DFT results

Si on Hf's site next to Sn on Hf's site in monoclinic HfO2 (P21/c) (in its lowest form at each charge) was studied in HSE06 (remark: the supercell may bias an open shell's anisotropy; not checked against measurements), where its slope of the formation energy with tensile biaxial strain in the (001) plane (charge +1, Fermi level at the valence band top) equals 120 meV/% and its slope of the formation energy with tensile strain under uniaxial stress along [100] (charge +1, Fermi level at the valence band top) equals 48 meV/%.